| formula | symmetry | case | theory | remark | result |
|---|---|---|---|---|---|
| BaLaFe2O6 | Fm-3m | - | DFT (LDA) | doubtful: the cell and its end members may not have kept one structure | BaFeO3–LaFeO3 mixing energy (Pm-3m endmembers as reference) -26.34 meV per atom |
| ZrSiC2 | P63mc | (10-10) surface, 5.7 Å film | DFT-PBEsol | doubtful: the gap is so narrow that the bands may be crossed or inverted | computed Eg 0.08 eV |
| W2Se3Te | P3m1 | - | WC | - | computed maximum bandgap in the neighbourhood of the Fermi energy 0.688 eV; computed HOMO-LUMO gap 0.688 eV |
| ordered Sn0.5Si2Ge1.5C(010) surface | #8 | 3.6 Å film | DFT-r2SCAN | - | VBM depth below vacuum 5.05 eV |
| HfGeSi | #22 | - | DFT-PBEsol | - | electronic density of states near the Fermi level (within about 0.4 eV) 0.314 states/eV per atom |
| BiNa3(110) surface | #225 | 8.1 Å film | PET-MAD-S 1.6 (machine-learned potential) | - | E_surf 0.41 J/m^2 |
| Cr2SbTe | P-6m2 | (11-20) surface, 8.0 Å film | DFT-PBEsol | - | E_surf 0.94 J/m^2 |
| RuCo | #123 | - | DFT-PBE | doubtful | largest on-site spin moment 0.431 Bohr magnetons |
| GaCuS2(100) surface | #31 | 3.8 Å film | DFT-PBE | - | electron affinity χ 4.07 eV |
| AuIrMn2 | #123 | - | DFT-PBEsol | not the ground state | incompressibility 132 GPa |
| NbSiC2 | P3m1 | Zr substituting for Nb (site 3 of 3), 1 in 9 | DFT-PBEsol | - | lattice constant a 3.214 angstrom; length of lattice vector c 16.42 angstrom; ⟨d⟩ from the doped site to its 4 NNs 2.163 angstrom; volumetric strain based on volume per atom 0.920 % |
| melilite-type La2Si3N4O3(100) surface | - | 7.8 Å film | HSE03 | - | electron affinity χ 1.88 eV |